Simulation summary

[r2SCAN] CsCl-type IrGa [Pm3̄m]: vibrational free energy (50 K) = 27 meV/atom, vibrational free energy (100 K) = 23 meV/atom, vibrational free energy (200 K) = 3 meV/atom, vibrational free energy (298 K) = -29 meV/atom, vibrational free energy (600 K) = -170 meV/atom, vibrational free energy (1000 K) = -416 meV/atom
[r2SCAN+U] NiSbAsO₆ [P3̄1c], at 600 kelvin: median free path (heat carriers) = 26 nm, median speed (heat carriers) = 3.6 km/s, median lifetime (heat carriers) = 5.9 ps
[r2SCAN+U and HSE06] brownmillerite Ca₂Fe₂O₅: highest polar longitudinal frequency = 747 cm-1
[r2SCAN] Ag₆Au₁₂Sb [R3̄], Ag 3d XPS peak, reference: silver, in space group 225: binding energy from the Fermi level = 368.14 eV, binding energy shift = -0.16 eV, initial state part of the shift = -0.25 eV, screening part of the shift = 0.08 eV